First-principles data

formula & symmetry & method & remark & formation energy referenced to the F-43m phases of MgSe and CdSe [meV per atom] \\
\hline
tetragonal ordered Mg0.5Cd0.5Se & P-4m2 & HSE06 & doubtful: it includes the strain energy of another functional's geometry & 0.707 \\